First-principles data

crystal, space group, case, method, remark, result, observed
La3GaO, P4/mmm, "neutral H interstitial, 25-atom cell", PBEsol, -, DOS within ~0.4 eV of E_F 0.819 states/eV per atom, -
orthorhombic CsTlCu₂Cl₄, #23, "(100) surface, 14.7 Å film", LDA, -, "theoretical direct gap E_g,dir 2.574 eV", -
rhombohedral ordered Mg₀.₅Zn₀.₅Ga₂O₄, #160, "neutral vacant oxygen site (next to 3 Ga and 1 Mg), 28-atom cell, from the pure elements", MACE-MPA-0 (machine-learned potential), -, E_form 4.96 eV, -
tetragonal NbVMn₂, #123, -, SevenNet-0 (machine-learned potential), -, ΔH_f -0.19 eV/atom, -
cubic Ca₂Ta₂O₇, #227, "substitutional silicon on the oxygen site (next to 4 Ca), 1 in 28", r²SCAN, -, energy of substitution 10.60 eV, -
rhombohedral Sr₂CuGa, #160, "substitutional zirconium on the strontium site (site 1 of 2), 1 in 14", HSE06, -, energy of substitution 1.15 eV, -
fergusonite LaNbO₄, #15, "substitutional gold on the niobium site, 1 in 4", vdW-DF2, doubtful: it includes the strain energy of another functional's geometry, energy of substitution 13.23 eV, -
monoclinic CrSeI, #11, "two-dimensional structure, 1 layer", HSE12s, -, ionization energy 5.97 eV, -
monoclinic Ti₂TaNb₈, #12, -, HSE06, doubtful: it includes the strain energy of another functional's geometry, ΔH_f 0.04 eV/atom, -
hexagonal Ti₄Ir₃, #176, "(10-10) surface, 12.9 Å film", r²SCAN, -, average nearest-neighbour interatomic distance 2.535 angstrom; film thickness (nucleus to nucleus) 12.38 angstrom; shortest interatomic distance 2.449 angstrom, -
monoclinic As₃PSe₆, #8, -, rev-vdW-DF2, -, ΔH_f -0.07 eV/atom, -
monoclinic HfSi₂, #15, "substitutional antimony on the silicon site (next to 4 Hf and 4 Si), 1 in 20", HSE06, -, energy of substitution 1.05 eV, -
orthorhombic Cr₄AgZnTe₄Se₄, #44, -, MS0, -, DOS within ~0.4 eV of E_F 0.244 states/eV per atom; spin polarization near the Fermi level 27.62 %; highest spin moment of any atom 3.062 μB, -
orthorhombic InGaS₂Se, #36, -, r2SCAN+D3(BJ)-ATM, -, harmonic mean of the directional hole effective masses 0.867 m0, -
monoclinic In₄Al₂NP₅, #6, "substitutional cadmium on the aluminum site (site 2 of 2), 1 in 4", LDA, -, theoretical energy gap between occupied and unoccupied states 0.000 eV, -
tetragonal CeNbO₄, #88, "(001) surface, 11.2 Å film", r²SCAN, -, electron affinity (EA) 3.25 eV, -
Cu2SiSe4, I-42m, "(101) surface, 9.5 Å film", r2SCAN+SOC, -, WF 5.67 eV, -
CoCuO3, R-3, "neutral Co-on-Cu antisite, 40-atom cell, from the pure elements", HSE06, doubtful: it includes the strain energy of another functional's geometry, E_form -11.63 eV, -
cubic NbCoNiAl, #216, "(110) surface, 6.3 Å film", HSE06, -, theoretical E_gap 0.00 eV, -
Ca5As4P4, C2/m, -, PET-OMAD-S (machine-learned potential), -, frequency of the lowest Γ-point optical mode (negative values denote imaginary frequencies) 74.99 cm⁻¹, -
hexagonal SiO₂, #180, -, HSE06, -, theoretical E_gap 7.52 eV, "SiO2 (amorphous, fused silica): band gap 9.0 eV (298 K)"
ordered Hf₀.₆Ti₀.₄S₂, -, "substitutional selenium on the sulfur site (site 3 of 5) in a sheet, 1 in 20", r2SCAN+D3(BJ), -, ionization energy 6.40 eV, -
rhombohedral RbYIn₂Cl₆, #146, -, DD-RSH-CAM, -, theoretical largest gap near E_F 5.513 eV; theoretical energy gap between occupied and unoccupied states 5.513 eV, -
CoC6N6H3, P-31m, "neutral N interstitial, 32-atom cell", PBEsol, -, cell spin magnetic moment 3 μB; highest spin moment of any atom 2.683 μB, -
tetragonal ScAsS, #129, -, HSE06, -, theoretical E_gap 0.00 eV, -
spinel ZnGa₂O₄, -, "substitutional selenium on the zinc site, 1 in 4", DD-RSH-CAM, -, theoretical largest gap near E_F 3.372 eV; theoretical energy gap between occupied and unoccupied states 3.372 eV, -
hexagonal Mn₄AuC₂As, #187, "(11-20) surface, 4.4 Å film", PBEsol, -, WF 4.69 eV, -
Mn₂Fe₃Co₂, -, "slab cut parallel to the (110) plane, about 11 Å thick (on the ordered crystal's own axes), with Pt for the outermost Co", PBEsol, doubtful, average nearest-neighbour interatomic distance 2.366 angstrom; thickness between the outermost atoms 11.18 angstrom; d_NN between a substituted site and the rest of the film 2.485 angstrom, -
trigonal ordered In₀.₅Ga₀.₅Te, #164, "two-dimensional structure, 3 layers", MS-B86bl, doubtful, electron affinity (EA) 4.02 eV, -
tetragonal CsAuH₃, #139, -, r²SCAN, -, theoretical E_gap 3.15 eV, -
tetragonal La₂AgCu, #123, "(110) surface, 5.2 Å film", PBEsol, -, surface energy per unit area 0.90 J/m², -
triclinic SrAg₂SnS₃Se, #1, "neutral vacant silver site (site 1 of 2), 32-atom cell, from the pure elements", r²SCAN, -, E_form 0.33 eV, -